Simulation summary

## gold, slab model of the (111) surface, about 7 Å thick, with platinum in place of the outermost gold
MS2 results
average DOS within approximately ±0.2 eV of the Fermi level: 1.448 states/eV per atom

## NbTaAsP (Imm2)
PBE results
average DOS within approximately ±0.2 eV of the Fermi level: 0.161 states/eV per atom
average Fermi velocity: 3.508 10⁵ m/s

## HfNbN2 (Pmmn), (001) surface, 10.5 Å film
optB88-vdW results
average DOS within approximately ±0.2 eV of the Fermi level: 0.384 states/eV per atom

## ReSTe (R3m), freestanding sheet, number of layers: 1
rev-vdW-DF2 results
average DOS within approximately ±0.2 eV of the Fermi level: 0.895 states/eV per atom